Calculations on CsCl-type ScAg with r2SCAN yield a real relative permittivity (n² − k²) at 633 nm of -1.9 and an imaginary dielectric function ε<sub>2</sub>(633 nm) of 6.1.

Calculations on cubic RhZn<sub>3</sub> in Pm-3m with r2SCAN yield a real relative permittivity (n² − k²) at 633 nm of -6.2 and an imaginary dielectric function ε<sub>2</sub>(633 nm) of 6.4.

Calculations on trigonal SrAl<sub>2</sub>SnSi in P3m1 with r2SCAN yield a real relative permittivity (n² − k²) at 633 nm of 20 and an imaginary dielectric function ε<sub>2</sub>(633 nm) of 12.

With r2SCAN, we obtain for cubic HfNiPtIn in F-43m a real relative permittivity (n² − k²) at 633 nm of 2.3 and an imaginary dielectric function ε<sub>2</sub>(633 nm) of 14.

With r2SCAN, we obtain for LaAu8Al4 in I4/mmm a real relative permittivity (n² − k²) at 633 nm of -14 and an imaginary dielectric function ε<sub>2</sub>(633 nm) of 18.

With r2SCAN, we obtain for hexagonal PbTaSe<sub>2</sub> in P-6m2 a real relative permittivity (n² − k²) at 633 nm of 2.6 and an imaginary dielectric function ε<sub>2</sub>(633 nm) of 9.3.

Calculations on monoclinic Mg<sub>2</sub>Ag<sub>2</sub>Au<sub>3</sub> in C2/m with r2SCAN yield a real relative permittivity (n² − k²) at 633 nm of -17 and an imaginary dielectric function ε<sub>2</sub>(633 nm) of 7.5.

With r2SCAN, we obtain for Sr3Zn3In in Cmcm a real relative permittivity (n² − k²) at 633 nm of -10 and an imaginary dielectric function ε<sub>2</sub>(633 nm) of 13.

Calculations on cubic Ti<sub>2</sub>IrGa in F-43m with r2SCAN yield a real relative permittivity (n² − k²) at 633 nm of 21 and an imaginary dielectric function ε<sub>2</sub>(633 nm) of 31.

With r2SCAN, we obtain for CaLaZn10 in Pmmm a real relative permittivity (n² − k²) at 633 nm of -4.2 and an imaginary dielectric function ε<sub>2</sub>(633 nm) of 25.

Calculations on InSn4Bi in C2/m with r2SCAN yield a real relative permittivity (n² − k²) at 633 nm of -34 and an imaginary dielectric function ε<sub>2</sub>(633 nm) of 24.